When H interstitial near the m-HfO2(001)/a-SiO2 interface (1.6 Å from interface 1 in a-SiO2, bonded to 1 O for q = +1 and to 1 Si for q = -1) is calculated with r²SCAN (remark: one site in one model; a metastable level in HSE06; includes a wider rearrangement of the stack; the H stays a proton, with its electrons on the stack's own atoms; the same calculation in HSE06 missed its lab check), the transition level above valence band of monoclinic HfO2 (0/-1) is 2.32 eV.